First-principles data

amorphous Si3N4 with 4.3 NH2 and 4.3 NH per nm², reaction C5HF6O2* + H2 → Hhfac + H* at a full inhibitor layer of hexafluoroacetylacetone (enol) (bound by Hhfac + NH2* → C5HO2F6* + NH3; 1.7 per nm²), 1.16 nm² cell, gas at 10 Pa by transition-state theory on rev-vdW-DF2//r2SCAN+rVV10 (remark: r2SCAN+rVV10 missed its lab check on layers' densities and losses; its edge-sharing tetrahedra may be unusually reactive; one patch of a glass that a learned potential made; the slab has a lower form) → Arrhenius activation energy referenced to the adsorbed state at 250 °C 1.93 eV, log10 of the first-order rate constant for reaction of the adsorbed species, in s⁻¹, at 250 °C -9.7, lg(k_rev/s⁻¹), T = 250 °C -0.5, Arrhenius desorption energy E_des of the gaseous product, T = 250 °C 0.47 eV, log10 of the desorption rate constant of the gaseous product in s⁻¹ at 250 °C 13.0, log10 of the reaction probability per surface collision at 250 °C -22.0
the gas-phase reaction HfCpCl3 + HOSiH2OSiH2OH → Hf(OSiH2OSiH2OH)CpCl2 + HCl, second reactant: a molecular model of a pair of neighbouring silanols; surface modeled: silica by transition-state theory with Eckart tunneling on PBE0-D3(BJ)//ωB97X-D3(BJ) (remark: not checked against measurements; a proton relay through the neighboring OH wasn't searched, and can be far lower; another of the model's groups binds in the highest saddle, which may lie too low; overstated, as the saddle lies below the reactants) → log10(k∞/cm³ molecule⁻¹ s⁻¹) at 100 °C -14.4, log10(k∞/cm³ molecule⁻¹ s⁻¹) at 200 °C -15.1, log10(k∞/cm³ molecule⁻¹ s⁻¹) at 300 °C -15.6, log10(k∞/cm³ molecule⁻¹ s⁻¹) at 400 °C -15.8
ordered Hf0.5Zr0.5O2 (Cmmm), tungsten at an interstitial site (W_i), with the pure elements as reservoirs by HSE06 (remark: a lower state may be missing; an unsure finite-size correction; a hybrid suits this metal reservoir poorly; not checked against measurements) → E_form at the VBM (q = +6) -12.95 eV
hexagonal SiC (4H, P6₃mc) containing 7.6×10²⁰ Sb atoms/cm³ in place of 1.56% of the Si atoms, periodic array of neutral dopants, site beside 4 C (hexagonal), at the undoped r2SCAN lattice, site symmetry 3m by r2SCAN (remark: not checked against measurements; another form is close in energy, and other methods may prefer it) → shift of the Fermi level relative to the conduction band edge due to spin-orbit coupling (rigid-band undoped host, same electron count) 0.000 eV
glassy Ga2O3, Ga atom (bonded to 5 O at 1.84 to 2.24 Å), defect-free, quenched sample 2 by LAK on r2SCAN geometries (remark: such values missed their lab check; a learned potential made the glass) → ⁷¹Ga quadrupole coupling constant (C_Q) 24.9 MHz
wurtzite InN (P63mc), vacancy on In's site, charge -3, no free-carrier scattering, 1e20 defects/cm³, averaged over directions by HSE06 (partly with r2SCAN force constants) + T-matrix and Boltzmann transport (remark: the same calculation in r2SCAN missed its lab check on dopants that give free carriers; the defect's scattering is probably a little low; a lower structure may have been missed; this charge state may not be the stable one) → lattice thermal conductivity reduction at 300 K 72 %, thermal resistivity increment ΔW (300 K) 20 m K/kW
monoclinic ZrO2 (P21/c), interstitial Ni, in the lowest form on its migration path by HSE06 (remark: not checked against measurements) → minimum principal component of the elastic dipole tensor for q = 0 (positive = expansive) 3.2 eV, second-largest principal component of the elastic dipole tensor for charge state 0 (positive if the defect expands the lattice) 4.7 eV, highest principal component of the elastic dipole tensor, P_max (charge state 0, positive for expansion of the host) 12.9 eV
amorphous Ga-Zn-O with Ga:Zn = 1:1, O atom (bonded to 1 Ga and 2 Zn; 3.54 Å from the defect) at an O vacancy (charge +2; the missing O was bonded to 1 Ga and 3 Zn; nearest metals Ga at 2.1 Å, Zn at 2.2 Å, Zn at 2.2 Å, Zn at 2.2 Å and Ga at 3.0 Å) by r2SCAN (remark: such values missed their lab check; a learned potential made the glass; includes a lasting rearrangement of the glass) → ¹⁷O quadrupole coupling C_Q (eQV_zz/h) 5.33 MHz, electric field gradient asymmetry parameter 0.22
tetragonal (P42/nmc) HfO2 with Ca on 3.12% of the cation sites and compensating vacancies on 1.56% of the O sites, clamped to the polar phase's (111) plane at -1% biaxial strain, in its own lowest orientation, one quasi-random Hf31CaO63 cell by r2SCAN+rVV10 (remark: this method missed its lab check; the tetragonal cell is distorted, and is tetragonal only on average) → εr^S (static, mean) 31.7, static relative permittivity perpendicular to the film plane, strain held fixed, 4-fold axis inclined about 55° to the normal 37.2, smallest principal component of the clamped static dielectric tensor 21.5, intermediate principal value of the clamped static dielectric tensor 31.8, largest principal static εr at constant strain 41.7
gaseous SiH3(NC4H8), name: (pyrrolidino)silane by binary-encounter-Bethe (BEB) theory on Hartree-Fock orbitals with an ωB97M-V threshold (remark: not checked against measurements) → total ionization cross section at an incident electron energy of 10 eV 0.279 Å², total ionization cross section at an incident electron energy of 12 eV 0.623 Å², total ionization cross section at an incident electron energy of 15 eV 2.04 Å², total ionization cross section at an incident electron energy of 20 eV 5.50 Å², total ionization cross section at an incident electron energy of 30 eV 10.8 Å², total ionization cross section at an incident electron energy of 50 eV 15.2 Å²
low-density a-InGaZnO4 (ρ = 5.53 g/cm³), O atom (bonded to 1 In and 3 Zn; 3.90 Å from the defect) at an O vacancy (charge 0; the missing O was bonded to 1 Ga and 3 Zn; nearest metals Zn at 1.7 Å, Ga at 1.8 Å, Zn at 2.2 Å, Zn at 3.3 Å and Zn at 3.5 Å) by r2SCAN (remark: such values missed their lab check; a learned potential made the glass; the sign means little, as η is near 1) → ¹⁷O quadrupole coupling C_Q (eQV_zz/h) -3.42 MHz, electric field gradient asymmetry parameter 0.97
germanium, hydrogen–hydrogen defect pair (H_i–H_i), in its lowest form at each charge by HSE06 → minimum principal component of the elastic dipole tensor for q = 0 (positive = expansive) 2.6 eV, second-largest principal component of the elastic dipole tensor for charge state 0 (positive if the defect expands the lattice) 2.8 eV, highest principal component of the elastic dipole tensor, P_max (charge state 0, positive for expansion of the host) 2.8 eV
TiCl4 adsorbed on InP(100)-(2×2), ending in P dimers with one H each, coverage 0.72 per nm², intact by rev-vdW-DF2//r2SCAN+rVV10 (remark: not checked against measurements) → Ead (negative values indicate attraction to the surface) -0.90 eV
clean C54-TiSi2(001) surface, tetrakis(dimethylamido)hafnium adsorbed on a full inhibitor layer of butanal (bound by butanal → C4H7O* + H*; 3.8 per nm²), less one molecule per cell,, 1.57 nm² cell by transition-state theory on optB88-vdW//r2SCAN+rVV10 (remark: not checked against measurements; the inhibitors move aside, over an unknown barrier; the slab has a lower form; with estimated vibrations) → activation energy for molecular desorption from the Arrhenius equation at 250 °C 1.30 eV, lg(k_des/s⁻¹), molecular desorption, T = 150 °C 3.6, lg(k_des/s⁻¹), molecular desorption, T = 250 °C 6.6, lg(k_des/s⁻¹), molecular desorption, T = 350 °C 8.6
amorphous La2Si2O7, reaction Si-O + H2O → Si-OH + H-O of one molecule with one Si-O bond, at one 1.59 Å bond picked as typical, with the attacked Si bonded to 4 O, and the leaving O to 1 Si and 2 La at angles of 95° and 119° to the bond by PBE0-D3(BJ) on r2SCAN+rVV10 geometries (remark: barely checked against measurements; a learned potential made the glass; other bonds change too; probably about 0.2 eV too low, to judge by coupled cluster on molecules; the search is unsure in glasses with a metal; the attacked bond doesn't fully break) → transition-state energy relative to the gas-phase molecule and pristine glass 1.15 eV, ETS − E(lowest state of the molecule beside the bond) 0.95 eV
loss of SiCl3 from adsorbed cyclo[CH(SiCl3)CHCHCHCH] to give Cp(ads) and SiCl3(ads) on hexagonal MoSi2(10-11) terminated by silicon by r2SCAN+rVV10//rev-vdW-DF2 (remark: the same calculation in rev-vdW-DF2 missed its lab check) → ETS − EIS, with the adsorbed reactant as initial state 2.24 eV, TS energy vs. gas-phase reactant 0.68 eV